Ga_Si near the SiO2/Al0.25Ga0.75N polar-face interfaces, a-SiO2, 1.8 Å from interface 1 on metal-polar Al0.25Ga0.75N(0001), site with 4 O neighbours; HSE06 (remark: one site in one model); total spin magnetization in charge state 0: 1 μB; nearest-neighbour distance of the Ga atom (Ga–O), q = 0: 1.762 Å; intrinsic atomic orbital (IAO) partial charge of Ga in charge state 0: 1.21 e; maximum on-site spin moment from Hirshfeld partitioning, on O, charge state 0: 0.66 μB
gaseous Si(NCO)4, name: tetrakis(isocyanato)silane; binary-encounter-Bethe (BEB) theory on Hartree-Fock orbitals with an ωB97M-V threshold (remark: this method missed its lab check); σ_max (total electron-impact ionization): 17.4 Å²
a-In–Ga–Zn–O with cation ratio In:Ga:Zn = 1:4:1, O atom (bonded to 1 In and 2 Ga; 3.28 Å from the defect) at an O vacancy (charge +2; the missing O was bonded to 1 Ga and 2 Zn; nearest metals Ga at 2.2 Å, Zn at 2.4 Å, Zn at 2.6 Å, Ga at 3.2 Å and Ga at 3.5 Å); r²SCAN (remark: not checked against measurements; a learned potential made the glass; includes a lasting rearrangement of the glass; without the cell's charged background, about 0.2 eV higher per unit of positive charge; with the core hole its sign may differ); O 1s XPS binding energy shift (initial-state approximation) referenced to the mean of all O sites in the defect-free film: 0.58 eV; change in the atom's initial-state O 1s binding energy on introducing the defect: -0.01 eV
diamond-cubic Ge in Fd-3m, cubic, iron at an interstitial site, at the measured lattice, charge +1, spin 3/2, about C3v symmetry, nucleus: Fe with 10 Ge at 2.52 to 2.92 Å, part of the defect and with the most spin; PBEsol on HSE06 geometries (remark: transition-metal guests' couplings missed their lab check; the orbital term is left out, and may be large); isotropic component of the ⁵⁷Fe A tensor: -11.3 MHz; ⁵⁷Fe dipolar hyperfine parameter A_dip (A∥ = A_iso + 2A_dip): 1.50 MHz
wurtzite GaN in P63mc, F on N's site next to Fe on Ga's site, charge +2, spin 5/2, about Cs symmetry, nucleus: Ga with 4 N at 1.93 to 1.96 Å, 3.2 Å from the atom with the most spin, mean of 2 alike, the lower in isotropic coupling's size of 2 such; HSE06; ⁶⁹Ga quadrupole coupling constant: -9.17 MHz; η_EFG: 0.86; site spin magnetisation (Voronoi-cell integration): 0.011 electrons; N_s↑ − N_s↓ in the atom's PAW sphere: 0.002 electrons; PAW-sphere p spin population of the atom: 0.006 electrons; d contribution to the site's PAW-sphere spin magnetisation: 0.004 electrons
amorphous Si2N2O surface bearing 1.7 NH2 groups, 3.4 OH groups and 3.4 NH groups per square nanometer, etch step (*N)(*O)2Si(NH2) + HF(g) → (*N)(*O)SiF(NH2) + *OH (HF breaking the Si-O back bond), site: Si, initial bonds: O 1.63 Å, O 1.64 Å, N 1.71 Å, N 1.72 Å, bond broken: 1.63 Å, cell area: 1.18 nm²; r2SCAN+rVV10 (remark: not checked against measurements; its edge-sharing tetrahedra may be unusually reactive; one patch of a glass that a learned potential made; one site of one small amorphous model; the surface is metastable, as it has a lower form); relative energy of the product (separated reactants = 0): -0.36 eV
Zr2Al2O7 with an amorphous structure, reaction Al-O + H2 → Al-H + H-O of one molecule with one Al-O bond, one representative 1.83 Å bond, the attacked aluminum having 5 O neighbours and the leaving O having 2 Al and 1 Zr neighbours at 105° and 152° from the bond, pre-reaction complex; r2SCAN+rVV10 (remark: a learned potential made the glass); Bader charge on Al at the site of attack: 2.51 e; leaving O Bader charge: -1.54 e; partial charge (Bader) on the attacking H of the molecule: -0.02 e; net Bader charge on the transferring H: -0.02 e
amorphous Ga-Zn oxide (Ga:Zn = 5:1), O atom (bonded to 3 Ga; 3.80 Å from the defect) at an O vacancy (charge 0; the missing O was bonded to 3 Ga; nearest metals Ga at 1.6 Å, Ga at 1.7 Å, Ga at 2.1 Å, Zn at 2.8 Å and Ga at 3.0 Å); r²SCAN (remark: not checked against measurements; a learned potential made the glass; with the core hole its sign may differ); O 1s XPS binding energy shift (initial-state approximation) referenced to the mean of all O sites in the defect-free film: 0.14 eV; change in the atom's initial-state O 1s binding energy on introducing the defect: 0.14 eV